Computed values

crystal, space group, case, functional, result
Li2NbOsO6, R3, +2.4% biaxial strain in the (0001) plane, DFT-LDA, a-axis length 5.188 angstrom; length of lattice vector c 13.22 angstrom; ρ_calc 6.355 g/cm3; mean nearest-neighbour distance 1.951 angstrom; shortest Li–neighbor distance in the first coordination shell 2.048 angstrom; first-shell Li bond distance (max.) 2.075 angstrom
MoSe2, -, "isolated sheet, biaxial in-plane strain ε = -1%", MACE-MPA-0+D3(BJ) (machine-learned potential), E(ε) − E(0) 2.841 meV atom⁻¹; mean in-plane stress (σ_xx + σ_yy)/2 (negative in compression) -1.521 N/m